First-principles data

Cs2CuI8 [P-1] | HSE06 hybrid DFT | calculated band gap 1.18 eV
Cd2SbBr [I-42d] | r2SCAN+rVV10 | field gradient Vzz (Cd) -20.6 ×10²¹ V/m² | field gradient's asymmetry (Cd) 0.25 | field gradient Vzz (Sb) -0.17 ×10²¹ V/m² | field gradient's asymmetry (Sb) 0.00 | quadrupole coupling size (Sb) 2.24 MHz | highest NQR line (Sb) 0.671 MHz
Zr2Pd3Cu2 [C2/m] | r2SCAN meta-GGA | volume 15.8 Å³ per atom
Ti3Ir2Au [P4/mmm] | r2SCAN meta-GGA | calculated band gap 0.00 eV